DFT results

Crystal, Space group, System, Functional, Remark, Result
half-Heusler NbIrGe, F-43m, (331) surface, r2SCAN, may be polar, γ_surf 2.44 J/m²
Ti5MgN6, C2/m, -, "r²SCAN, from the optical spectrum", -, "ωp,intra 5.18 eV"
Fe2BaO4, P2_1, -, r²SCAN+U, -, rigidity modulus 28 GPa; Young's modulus E 74 GPa
LaSb3Te6, R3m, -, HSE06, -, calculated bandgap 0.56 eV